Simulation summary

Calculations on YbPtIn2 in Cmcm with r²SCAN yield a formation energy of -0.8 eV per atom.
Calculations on LiScO2 in I41/amd with r²SCAN yield a formation energy of -3.2 eV per atom.
With r2SCAN+U, we obtain for Mo2InCaO8 in I-4 a formation energy of -2.3 eV per atom.
Calculations on MgTi2O10P2 in P2_1/c with r²SCAN yield a formation energy of -2.9 eV per atom.
With r2SCAN+U, we obtain for CrAgOF4 in P-1 a formation energy of -2.0 eV per atom.
With r²SCAN, we obtain for EuClF in P4/nmm a formation energy of -3.5 eV per atom.
Calculations on BiAgCaBa in F-43m with r2SCAN+rVV10 yield a formation energy of -0.7 eV per atom.
With r2SCAN+rVV10, we obtain for defect chalcopyrite Ga2HgSe4 in I-4 a formation energy of -0.6 eV per atom.
With r²SCAN, we obtain for LiCl in P63mc a formation energy of -2.1 eV per atom. Experiment gives LiCl (cubic, Fm-3m) a formation enthalpy of -408 kJ/mol.
With r²SCAN, we obtain for BaAl4O7 in C2/c a formation energy of -3.3 eV per atom.
Calculations on YbLiO2 in I4_1/amd with r²SCAN yield a formation energy of -2.9 eV per atom.
With r2SCAN+rVV10, we obtain for TiGeTe6 in C2/m a formation energy of -0.3 eV per atom.
With r²SCAN, we obtain for ZnCa2As2 in Cmc2_1 a formation energy of -1.2 eV per atom.
Calculations on Ta2MnSr3O9 in P-3m1 with r2SCAN+U yield a formation energy of -3.2 eV per atom.
Calculations on Sn3S4 in C2/m with r2SCAN+rVV10 yield a formation energy of -0.4 eV per atom.
Calculations on double perovskite TiMgNd2O6 with r²SCAN yield a formation energy of -3.5 eV per atom.
Calculations on ordered Sr0.75Ca0.25S in P4/mmm with r2SCAN+rVV10 yield a formation energy of -2.5 eV per atom.
With r²SCAN, we obtain for CaHfO3 in Imma a formation energy of -3.6 eV per atom. Experimentally, CaHfO3 (Pnma) has a formation enthalpy of -425.1 kcal/mol (298 K).
Calculations on VTaO4 in P2/c with r2SCAN+U yield a formation energy of -3.0 eV per atom.
With r²SCAN, we obtain for PdAg2F5 in C2/c a formation energy of -1.4 eV per atom.
Calculations on MgCaSrP2 in Cmc2_1 with r2SCAN+rVV10 yield a formation energy of -1.3 eV per atom.
With r2SCAN+rVV10, we obtain for AgInTeS in Cc a formation energy of -0.4 eV per atom.
Calculations on VTi2O4 in Fdd2 with r2SCAN+U yield a formation energy of -2.8 eV per atom.
With r²SCAN, we obtain for GaAlO3 in Pna21 a formation energy of -2.7 eV per atom.
With r2SCAN+U, we obtain for PdNi2F6 in P-31m a formation energy of -2.0 eV per atom.
Calculations on Zn2Sr2P3 in C2/m with r²SCAN yield a formation energy of -1.0 eV per atom.
Calculations on BaGeB2S6 in P1 with r²SCAN yield a formation energy of -0.9 eV per atom.
With r2SCAN+U, we obtain for NiYb2BaO5 in Immm a formation energy of -2.9 eV per atom.
With r²SCAN, we obtain for IrSc3O6 in R-3 a formation energy of -3.0 eV per atom.
Calculations on VEu2O4 in I4/mmm with r²SCAN yield a formation energy of -3.1 eV per atom.
With r²SCAN, we obtain for RbCaCO3F in P-62m a formation energy of -2.6 eV per atom.
Calculations on Ca4SmO(BO3)3 in Cm with r²SCAN yield a formation energy of -3.2 eV per atom.